compound & system & functional & remark & result \\
\hline
baddeleyite-type HfO2 & S_O–Ba_Hf center, charge -1, spin 1/2, on the O site with 3 Hf at a mean 2.08 Å, about C1 symmetry, nucleus: S with 2 O at 2.31 to 2.54 Å, 3 Hf at 2.45 to 2.71 Å and 1 Ba at 2.97 Å, part of the defect and with the most spin & PBEsol on HSE06 geometries & this charge is never the stable one; the isotropic part lacks core polarization & isotropic ³³S hyperfine constant 30.6 MHz; b(³³S) [A∥ = a + 2b] 54.5 MHz \\
low-cristobalite SiO2(101) (single-silanol coverage: 4.9 nm⁻²) & band of the Si-O stretch of OH bonded to Si (mixed with the motion of the slab's own bonds; the higher in wavenumber of 2 such; 2 modes per cell) at the reacting site before the step O-HfCl3* + HCOOH → O-HfCl2(O2CH)* + HCl (earlier: HfCl4 binds at O-H and loses Cl as HCl), cell area 1.6 nm² & rev-vdW-DF2 & - & mean bond length ⟨r⟩ of the stretching bonds 1.629 Å \\